Computed values

crystal & symmetry & method & enthalpy of formation [eV atom⁻¹] & observed \\
\hline
Pa(SO4)2Br & P-3m1 & r2SCAN & -1.9 & - \\
BaGa$_{4}$Se$_{7}$ & Pmn2$_{1}$ & r2SCAN+rVV10 & -1.0 & - \\
olivine Li$_{2}$ZnCl$_{4}$ & - & r2SCAN & -1.8 & - \\
LiCm$_{2}$RuO$_{6}$ & P2$_{1}$/c & r2SCAN & -2.6 & - \\
TiGaAl$_{2}$ & I4/mmm & r2SCAN & -0.4 & - \\
CaMg$_{4}$Zn$_{2}$ & Cmmm & r2SCAN & -0.1 & - \\
TmAgSn & P-62m & r2SCAN & -0.6 & - \\
PrMg2 & Fd-3m & r2SCAN & -0.1 & - \\
Al$_{2}$AsS$_{4}$ & P4/nnc & r2SCAN & -0.9 & - \\
C12H17NS & P21 & r2SCAN+rVV10 & -0.1 & - \\
BaRu2O6 & Pbam & r2SCAN & -1.6 & - \\
Zr3Co2Au3 & P-62m & r2SCAN & -0.5 & - \\
K$_{3}$Na$_{3}$HgF$_{8}$ & R-3m & r2SCAN & -2.7 & - \\
Mn3Ge2 & R-3m & r2SCAN & -0.1 & - \\
NiCo$_{2}$SiO$_{4}$ & Cm & r2SCAN+U & -1.5 & - \\
CaCu4ZnGa2 & R-3m & r2SCAN & -0.2 & - \\
Ca$_{3}$AgGe$_{3}$ & C2/m & r2SCAN & -0.7 & - \\
Zn$_{3}$InGa$_{3}$ & P6$_{3}$/mmc & r2SCAN & 0.1 & - \\
KIr4O8 & I4/m & r2SCAN & -1.0 & - \\
ThB$_{12}$ & Fm-3m & r2SCAN & -0.3 & - \\
ScZr$_{2}$Ru & P4mm & r2SCAN & -0.3 & - \\
La$_{2}$Se$_{3}$ & P2$_{1}$/m & r2SCAN+rVV10 & -2.3 & La2Se3 (cubic, I-43d): formation enthalpy -933 kJ/mol, or -1.934 eV/atom (298 K) \\
Li3Ce3PaS8 & R-3m & r2SCAN & -2.0 & - \\
Ba$_{2}$Pd$_{4}$ZnGe$_{3}$ & P-4m2 & r2SCAN & -0.7 & - \\